r2SCAN meta-GGA predicts that a sheet of GeSSe (+2.4% uniaxial strain in its plane, at right angles to a shortest lattice vector, other dimensions held) has a calculated min. direct gap of 1.013 eV.